When TaNb₂TiC₄ in P2/m is calculated with PET-OMat-S (machine-learned potential) (remark: without LO-TO splitting), the ω_max(Γ) is 690 cm-1.

We ran DFT-PBEsol on LaN in Fm3̄m (using the ThN cell parameters) and found that its electronic DOS in a window of about ±0.2 eV centered on the Fermi energy is 0.226 states/eV per atom, its average vF is 3.753 10⁵ m/s, its Voigt–Reuss–Hill shear modulus is 73.21 GPa, its E_VRH is 191.4 GPa, its elastic stiffness constant C11 is 286.4 GPa and its elastic stiffness constant C12 is 105.0 GPa.

We ran DFT (r2SCAN) on Cd₄AuPt₃ in P4/mmm and found that its mean nearest-neighbour (NN) spacing is 2.863 angstrom, its unit-cell edge length a is 2.996 angstrom and its mean bond length between the Cd site and its 12 nearest neighbours is 2.921 angstrom.

We ran hybrid DFT (HSE06) on PbU in I4₁/amd and found that its calculated band gap is 0.00 eV.

We ran PET-OMat-S (machine-learned potential) on Ru7PtNi2 in P3m1 and found that its bulk modulus B0 is 264 GPa.

When CoPd2RuGe8 in C2 is calculated with DFT-PBEsol, the atomic volume is 15.9 Å3/atom.

When HfSn₂SSe₅ in P3m1 is calculated with HISS, the me* is 0.39 m_0.

We ran DFT-PBEsol on GaPt₆Pd₂ in Imm2 and found that its electronic DOS in a window of about ±0.2 eV centered on the Fermi energy is 0.996 states/eV per atom.

When H₄Hg₂N₂BrCl in Pmm2 ((001)-plane biaxial strain: +2.4%) is calculated with M11-L, the calculated band gap is 2.73 eV.

When MgZn3O4 in Pm (+1.5% uniaxial strain along [001]) is calculated with DFT-PBEsol, the distance from oxygen to the furthest atom in its first coordination sphere is 1.994 angstrom and the mean transverse normal strain is -0.546 %.

We ran DFT (LDA) on TaNa₂CsSe₄ in I4̄2m and found that its calculated direct gap Eg,dir is 1.906 eV.

We ran DFT (LDA) on SiGe₈C₇ in P3m1 and found that its electronic DOS in a window of about ±0.4 eV centered on the Fermi energy is 0.217 states/eV per atom.